crystal; symmetry; system; functional; remark; result; lab value
O3-type NaCrS2; R-3m; -3% biaxial strain in the (0001) plane; DFT-PBE; -; magnetization M 0.8 Bohr magnetons per atom; -
ZrNbCN; P4/mmm; -0.5% uniaxial strain along [001]; vdW-DF-cx; without LO-TO splitting; top zone-centre optical mode 597 cm-1; -
B1 IK; -; at 1.5 GPa; r²SCAN+D3(BJ); -; conduction-band effective mass 0.32 m₀; IK (rock salt, Fm-3m) at ambient pressure: electron mass = 0.54 m_e (polaron mass)
LiNaNb2O6; R3, No. 146; at 1.5 GPa; PBE0@PBE; -; calculated E_gap 5.8 eV; -
F6InNaRb2; Fm-3m, No. 225; -; DFT-r2SCAN; -; "calculated density 4.339 g/cm³; ⟨dNN⟩ 2.294 Å; a 8.650 Å; mean distance d_avg of the 6 nearest atoms from the Na site 2.243 Å"; a = 8.674 Å (cubic elpasolite)
BCd3N3; P4/mmm, No. 123; -1% uniaxial strain along [100]; DFT-PBEsol; -; "lattice parameter c 8.502 Å; calculated density 7.050 g/cm³; ⟨dNN⟩ 1.890 Å; shortest bond length from B to its first coordination sphere 1.356 Å; largest B–ligand distance in the first coordination shell 1.356 Å; mean transverse strain ε_trans 0.319 %"; -
BaO6SnSrZr; F-43m, No. 216; -; DFT-r2SCAN; -; calculated E_gap 4.7 eV; -
MoS4Ta; P-6m2, No. 187; +3% biaxial strain in the (0001) plane, other dimensions held; PBE+D3(BJ); -; calculated E_gap 0.0 eV; -
Al12As8PSb3; Cm, No. 8; -; DFT-PBE; -; "a 13.68 Å; cell parameter along the b axis 12.39 Å; lattice parameter c 7.139 Å; calculated density 3.677 g/cm³; ⟨dNN⟩ 2.488 Å; β angle of the conventional unit cell 100.1 degrees"; -
Mg4GeSiO8; P3m1; -; revPBE; -; volume per atom 12 Å³ per atom; -
BaCa2O9Ti3; Cmmm, No. 65; +1.5% biaxial strain in the (100) plane; DFT-PBEsol; -; volume per atom 12 Å³ per atom; -
AlCu3Ni2; Pm, No. 6; +2.4% biaxial strain in the (001) plane, other dimensions held; EAM (force field); -; "E_strain 8.722 meV/atom; average in-plane stress (σxx + σyy)/2 (tensile > 0) 4.493 GPa"; -
CNTh; C2/m, No. 12; +1% biaxial strain in the (100) plane; SevenNet-l3i5 (machine-learned potential); -; "E_strain 1.392 meV/atom; average in-plane stress (σxx + σyy)/2 (tensile > 0) 1.321 GPa"; -
PtSSe; -; nanosheet; HSE06@PBE; -; calculated direct band gap 2.404 eV; -
NbO8TiV2; C2/m, No. 12; +0.8% biaxial strain in the (010) plane; DFT-PBEsol; -; "N(E) within ~0.4 eV of EF 0.484 states/eV per atom; spin polarization P close to the Fermi level 90.74 %; highest spin moment of any atom 1.319 μB"; -
GeIn2S2Te2; Imm2; -; DFT-PBE; -; E_form -0.2 eV atom⁻¹; -